Calculated properties

At the r²SCAN+rVV10 level, Pd2SnRuTe6 (palladium tin ruthenium telluride) (P2/m) shows a formation energy of -0.34 eV per atom.